When Zr3Re8Al (P3m1, trigonal) is calculated with DFT-r2SCAN, the mass density is 14.61 g cm⁻³, the mean nearest-neighbour distance is 2.715 Å, the a is 5.238 Å, the cell parameter along the c axis is 8.564 Å and the mean bond length at the Zr site for 16-fold coordination is 3.107 Å.

We ran DFT-r2SCAN on Mo6RhPb (Pm-3, cubic) and found that its mass density is 11.35 g cm⁻³, its mean nearest-neighbour distance is 2.556 Å, its mean bond length at the Rh site for 12-fold coordination is 2.814 Å and its mean bond length at the Pb site for 12-fold coordination is 2.843 Å.

We ran DFT-r2SCAN on NiAg2Cu2Ir2 (Cm) and found that its mass density is 13.54 g cm⁻³, its mean nearest-neighbour distance is 2.592 Å, its a is 8.279 Å, its unit-cell parameter b is 3.923 Å, its cell parameter along the c axis is 6.074 Å and its β (conventional cell) is 102.2 °.

We ran DFT-r2SCAN on LaY3Ni14 (R3m, rhombohedral) and found that its mass density is 8.077 g cm⁻³, its mean nearest-neighbour distance is 2.509 Å, its a is 4.907 Å, its cell parameter along the c axis is 36.29 Å, its mean bond length at the Y site for 16-fold coordination is 3.019 Å and its mean bond length at the La site for 16-fold coordination is 3.030 Å.

When KRbReBr6 (F-43m, cubic) is calculated with DFT-PBEsol (remark: not the ground state), the mass density is 4.691 g cm⁻³, the mean nearest-neighbour distance is 2.763 Å, the a is 10.38 Å, the mean bond length at the Rb site for 12-fold coordination is 3.671 Å and the mean bond length at the K site for 12-fold coordination is 3.671 Å.

We ran DFT-r2SCAN on La4AsN3 (Pm-3m, cubic) and found that its mass density is 6.417 g cm⁻³, its mean nearest-neighbour distance is 2.792 Å, its a is 5.583 Å, its mean bond length at the N site for 6-fold coordination is 2.792 Å and its mean bond length at the As site for 6-fold coordination is 2.792 Å.

When Be4SeO7 (R3) is calculated with DFT-HSE06, the mass density is 3.711 g cm⁻³, the mean nearest-neighbour distance is 1.582 Å, the a is 6.509 Å, the cell parameter along the c axis is 8.306 Å, the average O nearest-neighbor distance is 1.502 Å and the average Se nearest-neighbor distance is 1.866 Å.

We ran DFT-r2SCAN on TaNb3As4Se4 (C2, monoclinic) and found that its mass density is 7.831 g cm⁻³, its mean nearest-neighbour distance is 2.640 Å, its a is 6.270 Å, its unit-cell parameter b is 12.29 Å, its cell parameter along the c axis is 6.270 Å and its β (conventional cell) is 109.3 °.